Computed values

Compound & Symmetry & System & Theory & Remark & Vacuum work function [eV] \\
\hline
BaInP & - & thin (100)-oriented layer, about 8 Å thick (on the ordered crystal's own axes), with Ca for the outermost Ba & BEEF-vdW & doubtful & 4.1 \\
GeSiC (100) & I-4m2, #119 & 6.6 Å film & HSE06 & doubtful & 4.5 \\
CoNi2B (110) & Cmcm, #63 & 7.8 Å film & HSE06 & doubtful & 4.6 \\
Y2FeIrGa4 (110) & Amm2, #38 & 8.9 Å film & HISS & not the ground state & 3.9 \\
BaRhPtIn2 (100) & P4/nmm, #129 & 9.3 Å film & optB88-vdW & - & 3.3 \\
SrRhGe3 (100) & I4mm, #107 & 8.8 Å film & PBEsol & - & 3.8 \\
CaMg6Zn6 (10-11) & P6/mmm, #191 & 4.2 Å film & r2SCAN & - & 3.7 \\
PtSeTe (11-20) & P3m1, #156 & 3.9 Å film & LDA & - & 4.4 \\
Sr2Ag (100) & Pnma, #62 & 8.8 Å film & HSE06 & - & 2.6 \\
VNiGe (110) & Pnma, #62 & 4.6 Å film & HSE06 & - & 4.6 \\
LaBi2Sb2 & Cmcm & (001) surface, 7.1 Å film & LDA & - & 4.2 \\
NbSn2S6 & P-31m, #162 & free-standing 2D crystal, 1 layer & LDA & doubtful: the cells may differ in a second way, such as a distortion that only some of them made, so their differences needn't come from the stated change & 6.3 \\